Computed values

Calculations on rhombohedral Ga3Al2P2Sb3 (space group R3m, no. 160) with rSCAN yield a computed electronic band gap of 0.32 eV. Calculations on a sheet of Mg2SnSe6Te with HSE yield an ionisation energy of 5.97 eV.